[PBEsol ΔSCF on r2SCAN+rVV10 geometries] amorphous InGaZnO4 surface at a coverage of 6.9 OH per nm², C atom (bonded to 3 C) of intact adsorbed Pt(MeCp)Me3, surface coverage 0.86 nm⁻² (remark: its lab check passed, but had no case like this; one small patch, and a learned potential made the glass; the surface is metastable, as it has a lower form; partly dissociated, with a bond stretched by over 18%; a bond of the surface opens): EB(C 1s) (adsorbate-free surface E_vac = 0, calibrated to one experimental line) = 288.98 eV
[r2SCAN molecular dynamics] reconstructed β-Si3N4(0001) surface, free of adsorbates, one impact of a neutral 5 eV H atom, perpendicular impact, aimed 1.78 Å laterally from a N atom lying 0.8 Å beneath the top and 0.46 Å from a Si atom 1.9 Å beneath the top, 0 K slab (remark: the error in the total energy is over a tenth of the energy lost; one trajectory, not a mean): final kinetic energy Ek of the atoms left behind after a 87 fs simulation = 0.21 eV, end-of-run PE gain (after 87 fs) = 0.16 eV, heat carried away to the surrounding material via damping during the entire 87 fs simulation = 0.07 eV
[DFT-r2SCAN] amorphous In-Zn oxide (In:Zn = 1:5), Zn atom (bonded to 4 O; 3.07 Å from the defect) at interstitial H (charge +1; as a hydroxyl; nearest metals Zn at 2.3 Å, Zn at 2.4 Å, Zn at 2.5 Å, Zn at 2.6 Å and Zn at 3.1 Å) (remark: such values missed their lab check; a learned potential made the glass): C_Q(⁶⁷Zn) = 10.0 MHz, electric field gradient asymmetry parameter = 0.57
[DD-PBE0 on HSE06 geometries] HfZrO4 (Pc), N on O's site next to N on O's site, polar orthorhombic phase, Hf and Zr in alternate (001) planes, charge -1, spin 1/2, on the O site with 2 Hf and 1 Zr at a mean 2.11 Å and the O site with 2 Hf and 2 Zr at a mean 2.19 Å, about C1 symmetry, nucleus: O with 2 Zr at 2.14 to 2.26 Å and 2 Hf at 2.15 to 2.25 Å, 2.79 Å from the atom with the most spin (remark: this charge is never the stable one): Fermi contact hyperfine coupling a_iso of ¹⁷O = -10.9 MHz, electron–nuclear dipolar coupling constant T for ¹⁷O (A∥ = A_iso + 2T) = -4.27 MHz, eQV_zz/h at the ¹⁷O nucleus = -1.53 MHz, site spin magnetisation (Voronoi-cell integration) = 0.025 electrons